DFT results

trigonal Ag2ScS2Cl(0001) surface (P-3m1, no. 164) / r2SCAN meta-GGA / E_vac − E_VBM 6.18 eV
orthorhombic Ba2MgTe3 (Pnma, no. 62) / HSE06 hybrid DFT / calculated band-gap energy 2.27 eV